Computed values

According to DD-PBE0 on HSE06 geometries, a Fe–vacancy defect pair (Fe_Ga–V_N) in wurtzite gallium(III) nitride in P6₃mc (charge +2, spin 2, about Cs symmetry, nucleus: Ga with 4 N at 1.93 to 1.96 Å, 3.21 Å from the atom with the most spin, mean of 2 alike) has a quadrupole coupling eQVzz/h of ⁶⁹Ga of 7.68 MHz and a net spin on the atom (in its Voronoi cell) of 0.012 electrons.